{"compound": "rutile TiO2 with 1 Nd for Ti and 1 F for O in 8 formula units", "system": "lowest arrangement found, stress-free, space group P1", "method": "HSE06 on r2SCAN+rVV10 geometries", "remark": "not checked against measurements; the rutile cell is partly reconstructed; 4f levels left out", "theoretical band gap [eV]": 4.22}
{"compound": "wurtzite AlN with Hf on 4.17% of the cation sites and C on 4.17% of the anion sites", "system": "stress-free, one quasi-random Al46Hf2C2N46 cell, uniform polarization reversal through the layered hexagonal structure", "method": "HSE06 on r2SCAN+rVV10 geometries", "theoretical band gap (at the transition state) [eV]": 4.34}
{"compound": "vacancy-compensated Al-doped ZrO2 (monoclinic, P21/c) with 6.25% Al on cation sites and 1.56% vacancies on O sites", "system": "clamped to the polar phase's (001) plane at +1% biaxial strain, in its own lowest orientation, one quasi-random Zr30Al2O63 cell", "method": "PBEsol", "remark": "not checked against measurements", "theoretical band gap (counting any defect levels) [eV]": 3.64}
{"compound": "layered hexagonal (held flat) AlN with Sc on 41.7% of the cation sites", "system": "clamped to the wurtzite phase's (0001) plane at -3% biaxial strain, one quasi-random Al28Sc20N48 cell", "method": "HSE06 on r2SCAN+rVV10 geometries", "remark": "this method missed its lab check", "theoretical band gap (counting any defect levels) [eV]": 2.37}
{"compound": "GdScO3 in the hexagonal 4H structure", "system": "stress-free, space group P31c", "method": "HSE06 on r2SCAN+rVV10 geometries", "remark": "not checked against measurements; the 4H hexagonal cell's phonons weren't tested; 4f levels left out", "theoretical band gap [eV]": 5.62}
{"compound": "Hf0.25Zr0.75O2 (monoclinic, P21/c)", "system": "stress-free, one quasi-random Zr24Hf8O64 cell", "method": "r2SCAN+rVV10", "theoretical band gap [eV]": 4.22}
{"compound": "P21/c-phase HfO2 with 6.25% of cation sites Gd, 3.12% of cation sites Ce and 1.56% of O sites vacant to compensate charge", "system": "stress-free, one quasi-random Hf29Gd2CeO63 cell", "method": "PBEsol", "remark": "not checked against measurements; 4f levels left out", "theoretical band gap (counting any defect levels) [eV]": 1.80}
{"compound": "6.25 cat% Y-doped polar orthorhombic ZrO2 (Pca21) with charge-compensating vacancies on 1.56% of the oxygen sites and dopants sequentially filling neighboring cation layers perpendicular to the c axis", "system": "stress-free, Zr30Y2O63 cell, uniform polarization reversal with oxygen crossing the cation planes, through Pbcm", "method": "HSE06 on r2SCAN+rVV10 geometries", "theoretical band gap (at the transition state) [eV]": 4.47}
{"compound": "180° wall with an (010) wall plane in the polar o-phase (Pca2_1) of ZrO2", "system": "with the tetragonal pattern reversed and the polar layers in register, which is locally Pbca", "method": "HSE06 on r2SCAN+rVV10 geometries", "remark": "not checked against measurements", "theoretical band gap (of a single domain, on the supercell's k-mesh) [eV]": 5.53, "theoretical band gap (with the walls, on the supercell's k-mesh) [eV]": 5.48, "VBM position relative to the single-domain VBM [eV]": -0.01, "CBM relative to the single-domain CBM [eV]": -0.06}
{"compound": "a (001) superlattice of rutile TiO2 and ZrO2", "system": "7 and 1 cation planes in turn, stress-free, space group Pmna", "method": "DD-PBE0 on r2SCAN+rVV10 geometries", "remark": "not checked against measurements", "theoretical band gap [eV]": 3.24}
{"compound": "layered hexagonal (held flat) ZnO with Mg on 50% of the cation sites", "system": "stress-free, one quasi-random Zn24Mg24O48 cell", "method": "HSE06 on r2SCAN+rVV10 geometries", "remark": "this method missed its lab check", "theoretical band gap (counting any defect levels) [eV]": 3.46}
{"compound": "non-polar Pbcn-phase HfO2:Sn (3.12% cation-site substitution) with uncompensated vacancies on 1.56% of the O sites", "system": "stress-free, one quasi-random Hf31SnO63 cell", "method": "LDA", "remark": "not checked against measurements", "theoretical band gap (counting any defect levels) [eV]": 3.15}
{"compound": "wurtzite AlN doped with 25% Sc on the cation sites, with the dopants aligned in continuous columns along the c axis", "system": "stress-free, Al36Sc12N48 cell, uniform polarization reversal through the layered hexagonal structure", "method": "HSE06 on r2SCAN+rVV10 geometries", "theoretical band gap (at the transition state) [eV]": 2.66}
{"compound": "180° ferroelectric domain wall lying in the (10-10) plane of wurtzite BeO", "system": "the zigzag inversion boundary IDB*", "method": "r2SCAN+rVV10", "remark": "not checked against measurements; small changes of the gap are unreliable", "theoretical band gap (of a single domain, on the supercell's k-mesh) [eV]": 8.54, "theoretical band gap (with the walls, on the supercell's k-mesh) [eV]": 8.45, "VBM position relative to the single-domain VBM [eV]": 0.07, "CBM relative to the single-domain CBM [eV]": -0.03}
{"compound": "wurtzite AlN with La on 16.7% of the cation sites", "system": "(0001) film at -1% biaxial strain, one quasi-random Al40La8N48 cell", "method": "r²SCAN", "remark": "the same calculation in HSE06 missed its lab check", "theoretical band gap (counting any defect levels) [eV]": 2.85}
{"compound": "Hf0.5Zr0.5O2:Si (Pca2₁, Si on 3.12% of cation sites)", "system": "stress-free, one quasi-random Zr16Hf15SiO64 cell", "method": "LDA", "remark": "not checked against measurements", "theoretical band gap (counting any defect levels) [eV]": 3.91}
{"compound": "layered hexagonal (held flat) GaN with Gd on 16.7% of the cation sites", "system": "clamped to the wurtzite phase's (0001) plane at -2% biaxial strain, one quasi-random Ga40Gd8N48 cell", "method": "HSE06 on r2SCAN+rVV10 geometries", "remark": "this method missed its lab check; 4f levels left out", "theoretical band gap (counting any defect levels) [eV]": 2.59}
{"compound": "Pca21-phase ZrO2 with Ta on 12.5% and vacancies on 3.12% of the cation sites, the vacancies compensating the dopant charge", "system": "stress-free, one quasi-random Zr27Ta4O64 cell, uniform polarization reversal with oxygen crossing the cation planes, through Pbcm", "method": "HSE06 on r2SCAN+rVV10 geometries", "theoretical band gap (at the transition state) [eV]": 4.80}
{"compound": "vacancy-compensated Sc-doped Pca2₁ ZrO2, Sc on 6.25% of cation sites and vacancies on 1.56% of O sites", "system": "(111) film at -3% biaxial strain, one quasi-random Zr30Sc2O63 cell, lowest unconstrained path found for polarization reversal in 32 formula units", "method": "HSE06 on r2SCAN+rVV10 geometries", "theoretical band gap (at the transition state) [eV]": 5.22}
{"compound": "Sc-doped tetragonal (P42/nmc) Hf0.5Zr0.5O2 with Sc on 6.25% of cation sites and compensating vacancies on 1.56% of O sites", "system": "clamped to the polar phase's (001) plane at -1% biaxial strain, in its own lowest orientation, one quasi-random Hf15Zr15Sc2O63 cell", "method": "LDA", "remark": "not checked against measurements", "theoretical band gap (counting any defect levels) [eV]": 4.03}
{"compound": "AbA-BcB-CaC-AbA-BcB-CaC stacked 6-layer MoS2", "system": "sites lettered from the bottom, anions in capitals", "method": "HSE06 on r2SCAN+rVV10 geometries", "remark": "not checked against measurements", "theoretical band gap [eV]": 1.37}
{"compound": "ZrO2:Sn (Pca2₁, Sn on 18.8% of cation sites)", "system": "stress-free, one quasi-random Zr26Sn6O64 cell", "method": "HSE06 on r2SCAN+rVV10 geometries", "remark": "not checked against measurements", "theoretical band gap (counting any defect levels) [eV]": 5.14}
{"compound": "ZrO2:(La,Cl) in the polar Pca2₁ phase, 3.12% cation-site La and 1.56% anion-site Cl", "system": "stress-free, one quasi-random Zr31LaO63Cl cell", "method": "HSE06", "remark": "not checked against measurements", "theoretical band gap (counting any defect levels) [eV]": 5.36}
{"compound": "polar orthorhombic (Pca21) HfO2 with Sc on 6.25% of the cation sites and F on 3.12% of the anion sites", "system": "stress-free, one quasi-random Hf30Sc2O62F2 cell", "method": "HSE06 on r2SCAN+rVV10 geometries", "remark": "not checked against measurements", "theoretical band gap (counting any defect levels) [eV]": 6.09}
{"compound": "Y-substituted Ga0.75Sc0.25N in the layered hexagonal phase, kept flat, with Y at 12.5% cation-site occupancy", "system": "stress-free, one quasi-random Ga30Sc12Y6N48 cell", "method": "HSE06 on r2SCAN+rVV10 geometries", "remark": "this method missed its lab check", "theoretical band gap (counting any defect levels) [eV]": 2.53}
{"compound": "monoclinic (P21/c) Hf0.5Zr0.5O2 with Ti on 6.25% of the cation sites", "system": "clamped to the polar phase's (111) plane at -2% biaxial strain, in its own lowest orientation, one quasi-random Hf15Zr15Ti2O64 cell", "method": "HSE06 on r2SCAN+rVV10 geometries", "remark": "not checked against measurements; the monoclinic phase is strongly distorted", "theoretical band gap (counting any defect levels) [eV]": 5.04}
{"compound": "monoclinic (P21/c) Hf0.5Zr0.5O2 with Ge on 6.25% of the cation sites and uncompensated vacancies on 1.56% of the O sites", "system": "stress-free, one quasi-random Hf15Zr15Ge2O63 cell", "method": "HSE06", "remark": "not checked against measurements", "theoretical band gap (counting any defect levels) [eV]": 3.73}
{"compound": "3-layer stack of WSi2N4 in AbBcBbA BaAcAaB AbBcBbA stacking", "system": "sites lettered from the bottom, anions in capitals", "method": "r2SCAN+rVV10", "remark": "not checked against measurements", "theoretical band gap [eV]": 2.18}
{"compound": "zinc blende GaN doped with 41.7% Gd on the cation sites", "system": "stress-free, one quasi-random Ga28Gd20N48 cell", "method": "PBEsol", "remark": "the same calculation in HSE06 missed its lab check; 4f levels left out", "theoretical band gap (counting any defect levels) [eV]": 1.38}
{"compound": "MoSe2(bottom)/MoSe2(middle)/WSe2(top) trilayer in AbA CaC AcA registry", "system": "sites lettered from the bottom, anions in capitals, strained to a common lattice", "method": "HSE06 on r2SCAN+rVV10 geometries", "remark": "not checked against measurements", "theoretical band gap [eV]": 1.63}
{"compound": "magnesium and hafnium co-doped AlN, rocksalt phase, at 25% and 25% of the cation sites, respectively", "system": "stress-free, one quasi-random Al24Mg12Hf12N48 cell", "method": "HSE06 on r2SCAN+rVV10 geometries", "remark": "this method missed its lab check", "theoretical band gap (counting any defect levels) [eV]": 2.60}
{"compound": "Cd-doped rocksalt ZnO with 41.7% of the cation sites substituted", "system": "stress-free, one quasi-random Zn28Cd20O48 cell", "method": "LDA", "remark": "the same calculation in HSE06 missed its lab check", "theoretical band gap (counting any defect levels) [eV]": 0.08}